Calculated properties

| Compound | Space group | Functional | Magnetic moment [μB/atom] |
|---|---|---|---|
| cubic SrSnF6 | Fm-3m, No. 225 | PBE0 | 0.0 |
| orthorhombic rubidium metazirconate | Cmcm, No. 63 | r2SCAN+rVV10 | 0.0 |